First-principles data

crystal & space group & case & method & remark & result & experimental value \\
\hline
La$_4$CoSn & C2/m, monoclinic & - & r2SCAN & the magnetic order is undecided & magnetic moment per atom 0.05 μ_B/atom & - \\
Ca$_2$W$_3$O$_8$ & Cm, monoclinic & - & r2SCAN+U & - & theoretical VBM–CBM gap 1.77 eV & - \\
Zn5SeS4 & I-4 & temperature: 300 & PBEsol & - & κ$_L$ along the c axis at 300 K from the phonon BTE with PBEsol 22.76 W m-1 K-1 & - \\
Pt$_2$CdZn & P4/mmm, tetragonal & - & anisotropic Eliashberg theory in r2SCAN & - & T$_c$ (anisotropic Eliashberg, r2SCAN) 0.0 K & - \\
Zn$_2$Si$_2$As$_3$P & C2, monoclinic & - & HSEsol & - & theoretical VBM–CBM gap 1.68 eV & - \\
InSbBr$_6$ & C2, monoclinic & - & r2SCAN+rVV10 with independent particles and HSE06's gap, where absorption reaches 1 per μm & by direct transitions alone, 0.40 eV above the indirect gap & photon energy at which the absorption coefficient reaches 1 μm⁻¹ 3.35 eV & - \\
Fe$_2$Co$_3$Al & P-3m1, trigonal & double counting: fixed, bands: r2scan, kelvin: 600 & r2SCAN+DMFT at 600 K with a fixed double counting, paramagnetic, with an assumed rate for phonons & - & electrical resistivity at 600 K from dynamical mean-field theory 171 uOhm cm; DMFT thermopower in the paramagnetic state at 600 K -17 μV K⁻¹ & - \\
Fe$_2$TiO$_5$ & C2/c, monoclinic & - & Meep, on r2SCAN with the gap of HSE06 & - & contrast for dense lines and spaces on the mask 99.4 %; mask ΔBF between two pitches 6.3 nm & - \\
FePd5 & Cmmm & - & r2SCAN & - & G-modulus 66 GPa; tensile modulus 177 GPa & - \\
Sr2SiS4 & P21/m & - & r2SCAN+rVV10 & - & mass density 3.26 g/cc; energy relative to the most stable decomposition products -65 meV atom⁻¹; cohesive energy 4.84 eV/atom & density 3.23 g/cm³ (monoclinic, X-ray density) \\
Ti2Ta3Mo4 & P-3m1 & - & the bands' velocities (r2SCAN, with PBEsol's spin-orbit correction) & - & ħω_p (r2SCAN, incl. any SOC correction) 4.83 eV & - \\
ZrTiInN & P-3m1, trigonal & - & HSE06 & - & magnetic moment per atom 0.04 μ_B/atom & - \\